We ran HSE06 ΔSCF on r2SCAN geometries on an In atom (neighbours O at 2.12, 2.14, 2.21 and 2.31 Å; H at 1.80 Å; nearest metal In at 3.14 Å; 1.8 Å from the defect) at an O vacancy holding one H (charge -1; as H on metal; the missing O was bonded to 2 In and 2 Zn; nearest metals In at 2.0 Å, Zn at 2.0 Å, In at 2.5 Å, Zn at 2.8 Å and Ga at 3.6 Å) in amorphous-phase InGaZnO4 (remark: not checked against measurements; a learned potential made the glass; it may ionize in a larger cell; metals trap two of the electrons, and in HSE06 such forms are almost never as stable as charge +1; without the cell's charged background, about 0.2 eV higher per unit of positive charge) and found that its In 3d core-level shift (CLS) from the mean In binding energy in the pristine film is 0.34 eV.